Calculated properties

Task: estimate the r²SCAN+rVV10 result for initially bare hexagonal La2O3(0001), after adsorbing 1.7 HBr per nm² (1.20 nm² cell) (remark: from a provisional projection).
Answer: baseline mean ICOHP per surviving O–La back bond, prior to modification, surface O that goes on to bond 1 added H -4.56 eV and bond-averaged ICOHP for intact back bonds from surface O with 1 added H to neighboring La, after modification -2.62 eV